Calculated properties

Sr-substituted polar orthorhombic Hf0.5Zr0.5O2 with Sr on 3.12% of cation sites and 1.56% of the O sites vacant to compensate it, (111) film at +1% biaxial strain, one quasi-random Zr16Hf15SrO63 cell, uniform polarization reversal through the tetragonal structure by r2SCAN (remark: the same calculation in r2SCAN+rVV10 missed its lab check; real films switch at far lower fields) → intrinsic coercive field from the maximum slope of the switching path, forward 10.3 MV/cm, intrinsic coercive field from the maximum slope of the switching path, backward 7.0 MV/cm
Ga-substituted polar orthorhombic Hf0.25Zr0.75O2 with Ga on 12.5% of cation sites and 3.12% of the O sites vacant to compensate it, stress-free, one quasi-random Zr21Hf7Ga4O62 cell, uniform polarization reversal with oxygen crossing the cation planes, through Pbcm by PBEsol (remark: the same calculation in r2SCAN+rVV10 missed its lab check; the polar phase is strongly distorted; includes an atom's hop to another site; real films switch at far lower fields) → intrinsic coercive field from the maximum slope of the switching path, forward 16.3 MV/cm, intrinsic coercive field from the maximum slope of the switching path, backward 13.4 MV/cm
polar Pca2₁ phase of HfO2 with 6.25 cat.% Y and 6.25 cat.% Ta, (001) film at -2% biaxial strain, one quasi-random Hf28Y2Ta2O64 cell, uniform polarization reversal with oxygen crossing the cation planes, through Pbcm by r2SCAN+rVV10 (remark: this method missed its lab check; real films switch at far lower fields) → intrinsic coercive field from the maximum slope of the switching path, forward 20.4 MV/cm, intrinsic coercive field from the maximum slope of the switching path, backward 20.9 MV/cm
Mg/Zr co-substituted wurtzite-type AlN with cation fractions x_Mg = 12.5% and x_Zr = 12.5% and the dopants fully segregated to every second cation plane normal to [0001], stress-free, Al36Mg6Zr6N48 cell, uniform polarization reversal through the layered hexagonal structure by PBEsol (remark: the same calculation in r2SCAN+rVV10 missed its lab check; real films switch at far lower fields) → intrinsic coercive field from the maximum slope of the switching path, forward 19.0 MV/cm, intrinsic coercive field from the maximum slope of the switching path, backward 19.0 MV/cm
polar Pca2₁ phase of Hf0.5Zr0.5O2 with 6.25 cat.% Sr and 6.25 cat.% W, stress-free, one quasi-random Hf14Zr14Sr2W2O64 cell, uniform polarization reversal through the tetragonal structure by r2SCAN+rVV10 (remark: this method missed its lab check; real films switch at far lower fields) → intrinsic coercive field from the maximum slope of the switching path, forward 6.3 MV/cm, intrinsic coercive field from the maximum slope of the switching path, backward 6.9 MV/cm
polar orthorhombic (Pca21) ZrO2 with Nb on 6.25% of the cation sites and N on 3.12% of the anion sites, stress-free, one quasi-random Zr30Nb2O62N2 cell, uniform polarization reversal through the tetragonal structure by r2SCAN (remark: the same calculation in r2SCAN+rVV10 missed its lab check; real films switch at far lower fields) → intrinsic coercive field from the maximum slope of the switching path, forward 7.9 MV/cm, intrinsic coercive field from the maximum slope of the switching path, backward 9.6 MV/cm
polar Pca2₁ phase of Hf0.5Zr0.5O2 with 3.12 cat.% Ca and 6.25 cat.% Ta, stress-free, one quasi-random Zr15Hf14Ta2CaO64 cell, uniform polarization reversal with the polar and spacer layers swapping roles by r2SCAN (remark: the same calculation in r2SCAN+rVV10 missed its lab check; another path to the same state is lower; real films switch at far lower fields) → intrinsic coercive field from the maximum slope of the switching path, forward 12.1 MV/cm, intrinsic coercive field from the maximum slope of the switching path, backward 14.0 MV/cm
orthorhombic Pca2₁ ZrO2, (011) film at -2% biaxial strain, uniform polarization reversal through the tetragonal structure by LDA (remark: the same calculation in r2SCAN+rVV10 missed its lab check; real films switch at far lower fields) → intrinsic coercive field from the maximum slope of the switching path, forward 9.7 MV/cm, intrinsic coercive field from the maximum slope of the switching path, backward 9.6 MV/cm
polar Pca2₁ phase of ZrO2 with 6.25 cat.% La and 3.12 cat.% Mo, stress-free, one quasi-random Zr29La2MoO64 cell, uniform polarization reversal with the polar and spacer layers swapping roles by r2SCAN+rVV10 (remark: this method missed its lab check; real films switch at far lower fields) → intrinsic coercive field from the maximum slope of the switching path, forward 6.0 MV/cm, intrinsic coercive field from the maximum slope of the switching path, backward 6.7 MV/cm
Mg-substituted polar orthorhombic Hf0.5Zr0.5O2 with Mg on 6.25% of cation sites and 3.12% of the O sites vacant to compensate it, (111) film at -2% biaxial strain, one quasi-random Hf15Zr15Mg2O62 cell, uniform polarization reversal through the tetragonal structure by r2SCAN (remark: the same calculation in r2SCAN+rVV10 missed its lab check; the tetragonal structure is distorted; real films switch at far lower fields) → intrinsic coercive field from the maximum slope of the switching path, forward 8.7 MV/cm, intrinsic coercive field from the maximum slope of the switching path, backward 7.6 MV/cm
S-for-anion substituted Pca21 HfO2, 1.56% of the anion sites, stress-free, Hf32O63S cell, uniform polarization reversal with oxygen crossing the cation planes, through Pbcm by LDA (remark: the same calculation in r2SCAN+rVV10 missed its lab check; real films switch at far lower fields) → intrinsic coercive field from the maximum slope of the switching path, forward 17.0 MV/cm, intrinsic coercive field from the maximum slope of the switching path, backward 16.9 MV/cm
Ba-substituted polar orthorhombic Hf0.5Zr0.5O2 with Ba on 3.12% of cation sites and 1.56% of the O sites vacant to compensate it, (001) film at 0% biaxial strain, one quasi-random Zr16Hf15BaO63 cell, uniform polarization reversal with the polar and spacer layers swapping roles by LDA (remark: the same calculation in r2SCAN+rVV10 missed its lab check; real films switch at far lower fields) → intrinsic coercive field from the maximum slope of the switching path, forward 11.6 MV/cm, intrinsic coercive field from the maximum slope of the switching path, backward 9.6 MV/cm
S-for-anion substituted Pca21 Hf0.5Zr0.5O2, 1.56% of the anion sites, stress-free, one quasi-random Hf16Zr16O63S cell, uniform polarization reversal with the polar and spacer layers swapping roles by PBEsol (remark: the same calculation in r2SCAN+rVV10 missed its lab check; another path to the same state is lower; real films switch at far lower fields) → intrinsic coercive field from the maximum slope of the switching path, forward 13.3 MV/cm, intrinsic coercive field from the maximum slope of the switching path, backward 11.6 MV/cm
La,Y-codoped polar orthorhombic (Pca2_1) HfO2 with La on 3.12% and Y on 3.12% of the cation sites and compensating vacancies on 1.56% of the O sites, stress-free, one quasi-random Hf30LaYO63 cell, uniform polarization reversal through the tetragonal structure by r2SCAN+rVV10 (remark: this method missed its lab check; the tetragonal structure is distorted; real films switch at far lower fields) → intrinsic coercive field from the maximum slope of the switching path, forward 17.0 MV/cm, intrinsic coercive field from the maximum slope of the switching path, backward 13.2 MV/cm
Hf0.75Zr0.25O2:Ge (Pca2₁, Ge on 3.12% of cation sites), stress-free, one quasi-random Hf23Zr8GeO64 cell, uniform polarization reversal with oxygen crossing the cation planes, through Pbcm by r2SCAN (remark: the same calculation in r2SCAN+rVV10 missed its lab check; real films switch at far lower fields) → intrinsic coercive field from the maximum slope of the switching path, forward 17.2 MV/cm, intrinsic coercive field from the maximum slope of the switching path, backward 17.5 MV/cm
La,Gd-codoped polar orthorhombic (Pca2_1) Hf0.5Zr0.5O2 with La on 3.12% and Gd on 3.12% of the cation sites and compensating vacancies on 1.56% of the O sites, stress-free, one quasi-random Hf15Zr15LaGdO63 cell, uniform polarization reversal through the tetragonal structure by r2SCAN+rVV10 (remark: this method missed its lab check; real films switch at far lower fields) → intrinsic coercive field from the maximum slope of the switching path, forward 10.5 MV/cm, intrinsic coercive field from the maximum slope of the switching path, backward 7.6 MV/cm
wz-AlN:B,Y with 8.33% B and 8.33% Y as percentages of all cation sites, stress-free, one quasi-random Al40B4Y4N48 cell, uniform polarization reversal through the layered hexagonal structure by PBEsol (remark: the same calculation in r2SCAN+rVV10 missed its lab check; real films switch at far lower fields) → intrinsic coercive field from the maximum slope of the switching path, forward 26.0 MV/cm, intrinsic coercive field from the maximum slope of the switching path, backward 29.0 MV/cm
wz-Al0.75Sc0.25N:Zn,Hf with 4.17% Zn and 4.17% Hf as percentages of all cation sites, stress-free, one quasi-random Al32Sc12Hf2Zn2N48 cell, uniform polarization reversal through the layered hexagonal structure by LDA (remark: the same calculation in r2SCAN+rVV10 missed its lab check; real films switch at far lower fields) → intrinsic coercive field from the maximum slope of the switching path, forward 9.8 MV/cm, intrinsic coercive field from the maximum slope of the switching path, backward 9.5 MV/cm
La-substituted polar orthorhombic Hf0.75Zr0.25O2 with La on 12.5% of cation sites and 3.12% of the O sites vacant to compensate it, stress-free, one quasi-random Hf21Zr7La4O62 cell, uniform polarization reversal with the polar and spacer layers swapping roles by r2SCAN (remark: the same calculation in r2SCAN+rVV10 missed its lab check; real films switch at far lower fields) → intrinsic coercive field from the maximum slope of the switching path, forward 20.9 MV/cm, intrinsic coercive field from the maximum slope of the switching path, backward 3.6 MV/cm
polar Pca2₁ phase of ZrO2 with 6.25 cat.% Sc and 3.12 cat.% W, stress-free, one quasi-random Zr29Sc2WO64 cell, uniform polarization reversal with oxygen crossing the cation planes, through Pbcm by PBEsol (remark: the same calculation in r2SCAN+rVV10 missed its lab check; real films switch at far lower fields) → intrinsic coercive field from the maximum slope of the switching path, forward 14.7 MV/cm, intrinsic coercive field from the maximum slope of the switching path, backward 14.6 MV/cm
In-substituted polar orthorhombic ZrO2 with In on 6.25% of cation sites and 1.56% of the O sites vacant to compensate it, (001) film at 0% biaxial strain, one quasi-random Zr30In2O63 cell, uniform polarization reversal with the polar and spacer layers swapping roles by PBEsol (remark: the same calculation in r2SCAN+rVV10 missed its lab check; real films switch at far lower fields) → intrinsic coercive field from the maximum slope of the switching path, forward 7.9 MV/cm, intrinsic coercive field from the maximum slope of the switching path, backward 7.5 MV/cm
wurtzite Al0.75Sc0.25N with O on 6.25% of the anion sites and compensating vacancies on 2.08% of the cation sites, (0001) film at +1% biaxial strain, one quasi-random Al35Sc12N45O3 cell, uniform polarization reversal through the layered hexagonal structure by r2SCAN+rVV10 (remark: this method missed its lab check; real films switch at far lower fields) → intrinsic coercive field from the maximum slope of the switching path, forward 23.8 MV/cm, intrinsic coercive field from the maximum slope of the switching path, backward 22.2 MV/cm
wurtzite GaN with Li on 8.33% of the cation sites and Zr on 16.7% of the cation sites, stress-free, one quasi-random Ga36Zr8Li4N48 cell, uniform polarization reversal through the layered hexagonal structure by r2SCAN (remark: the same calculation in r2SCAN+rVV10 missed its lab check; real films switch at far lower fields) → intrinsic coercive field from the maximum slope of the switching path, forward 22.8 MV/cm, intrinsic coercive field from the maximum slope of the switching path, backward 24.7 MV/cm
In-substituted polar orthorhombic HfO2 with In on 6.25% of cation sites and 1.56% of the O sites vacant to compensate it, (001) film at 0% biaxial strain, one quasi-random Hf30In2O63 cell, uniform polarization reversal with oxygen crossing the cation planes, through Pbcm by r2SCAN (remark: the same calculation in r2SCAN+rVV10 missed its lab check; real films switch at far lower fields) → intrinsic coercive field from the maximum slope of the switching path, forward 21.3 MV/cm, intrinsic coercive field from the maximum slope of the switching path, backward 19.0 MV/cm